{"formula": "Na2PtO2", "sg": "Immm", "case": "(010) surface, 4.6 Å film", "xc": "HSE06@PBE", "remark": "doubtful: the step to a band edge, which was taken from another method's bands, may not hold here", "EA [eV]": 2.3}
{"formula": "GeSi₂O₆", "sg": "C2, No. 5", "case": "In substituting for Ge, 1-in-4 replacement", "xc": "DFT-r2SCAN", "total spin moment per cell [μ_B]": 1, "highest spin moment of any atom [μ_B]": 0.139}
{"formula": "WAl5", "sg": "P6322", "case": "Cd substituting for Al (site 2 of 3), 1 in 30", "xc": "DFT-PBE", "a [angstrom]": 4.936, "lattice parameter c [angstrom]": 8.898, "mean dopant-site bond length (CN = 12) [angstrom]": 2.842, "change in average atomic volume [%]": 1.167}
{"formula": "Ti₂NbN₃", "sg": "I4/mmm, No. 139", "case": "Mo substituting for Nb, 1-in-5 replacement", "xc": "DFT-PBEsol", "substitution energy [eV]": 1.7}
{"formula": "Sb2STe2", "sg": "P3m1", "case": "neutral Sb vacancy (site 5 of 6), 45-atom cell", "xc": "PBE+D3(BJ)", "mean radial shift ⟨Δr⟩ of the defect's first neighbours (negative if inward) [angstrom]": 0.135, "maximum host-atom displacement [angstrom]": 0.298}
{"formula": "InCl", "sg": "Cmcm, No. 63", "measured": "density = 4.18 g/cm³ (red form)", "xc": "DFT-r2SCAN", "a [angstrom]": 4.291, "lattice parameter c [angstrom]": 4.445, "ρ [g/cm3]": 4.241, "avg. NN distance r_NN [angstrom]": 2.820, "minimum interatomic distance [angstrom]": 2.820}
{"formula": "kagome FeGe", "case": "(10-10) surface, 10.0 Å slab", "xc": "DFT-PBE", "avg. NN distance r_NN [angstrom]": 2.437, "film thickness measured between the outermost atomic centers [angstrom]": 8.688, "minimum interatomic distance [angstrom]": 2.379}
{"formula": "ordered In₀.₂₅Al₀.₇₅As", "sg": "I4/mmm, No. 139", "case": "(1 0 0) surface, 13.4 Å slab", "xc": "DFT (LDA)", "DOS within ~0.2 eV of E_F [states/eV per atom]": 0.533}
{"formula": "Ba₂ZrTiO₆", "sg": "Fm-3m, No. 225", "case": "neutral Ba self-interstitial, relative to the pure elements, supercell of 30 atoms", "xc": "MACE-MPA-0 (machine-learned potential)", "defect formation enthalpy ΔH_f [eV]": 9.7}
{"formula": "Ag₆InSn", "sg": "P4/mmm, No. 123", "case": "Cd substituting for In, 1-in-4 replacement", "xc": "r2SCAN+SOC", "DOS within ~0.4 eV of E_F [states/eV per atom]": 0.290}
{"formula": "ordered AlTe₀.₅Se₀.₅", "sg": "R3m, No. 160", "case": "neutral interstitial Li atom, relative to the pure elements, supercell of 28 atoms", "xc": "optB86b-vdW", "remark": "doubtful: it includes the strain energy of another functional's geometry", "defect formation enthalpy ΔH_f [eV]": -0.2}
{"formula": "cubic ZrN", "case": "(1 1 0) surface, 9.7 Å slab", "xc": "PW91", "DOS within ~0.2 eV of E_F [states/eV per atom]": 0.357}